Computed values

We ran r2SCAN+rVV10 on NbHSe2 (R3m, no. 160) and found that its hole mass in the heaviest direction is 1.46 mₑ, its holes' distance to the next band at their edge is 0.78 eV, its electrons' least distance to the next band, among the states near their edge is 0.78 eV, its holes' least distance to the next band, among the states near their edge is 0.69 eV, its distance from the electrons' edge to the other spin's is 0.00 eV and its distance from the holes' edge to the other spin's is 0.00 eV.
When AgHg2AsBr2 (Pna2_1, no. 33) is calculated with r²SCAN, the hole mass in the heaviest direction is 4.01 mₑ, the holes' distance to the next band at their edge is 0.31 eV, the electrons' least distance to the next band, among the states near their edge is 1.37 eV, the holes' least distance to the next band, among the states near their edge is 0.00 eV, the distance from the electrons' edge to the other spin's is 0.00 eV and the distance from the holes' edge to the other spin's is 0.00 eV.
We ran r2SCAN+rVV10 on Th2RuPdBi2 intermetallic (P-4m2, no. 115) and found that its hole mass in the heaviest direction is 0.72 mₑ, its holes' distance to the next band at their edge is 0.42 eV, its electrons' least distance to the next band, among the states near their edge is 0.30 eV, its holes' least distance to the next band, among the states near their edge is 0.35 eV and its mean mass of the heavier carrier is 0.63 mₑ.
When AgPH2Se2 (C2/m) is calculated with r²SCAN, the hole mass in the heaviest direction is 6.52 mₑ, the holes' distance to the next band at their edge is 0.34 eV, the electrons' least distance to the next band, among the states near their edge is 0.78 eV, the holes' least distance to the next band, among the states near their edge is 0.14 eV and the mean hole mass within the layers in r2SCAN is 0.75 mₑ.